DFT results

InGaZnO4 (R3m) with [I_O] = 7.7×10²⁰ cm⁻³ (1.56% of all O sites), crystal with Ga and Zn in separate layers, periodic array of neutral dopants, site beside 1 Ga and 3 Zn, at the undoped r2SCAN lattice, no spin-orbit coupling
functional: DFT-r2SCAN
remark: not checked against measurements
mean energy of the I p level in the valence band relative to the VBM: -0.07 eV
bottom of the I p level in the valence band (above the valence band edge): -0.12 eV
highest energy of the I p-derived level in the valence band, above the VBM: -0.04 eV
occupation of the I p level in the valence band: 100 %
share on I of the I p level in the valence band: 28 %